Computed values

Calculations on a neutral I vacancy (3-fold site) in vacancy-ordered double perovskite Rb2TeI6 (P4/mnc) (36-atom cell) with GGA-PBEsol yield a total magnetization of the cell of 1 Bohr magnetons and a largest atomic spin magnetic moment of 0.342 Bohr magnetons.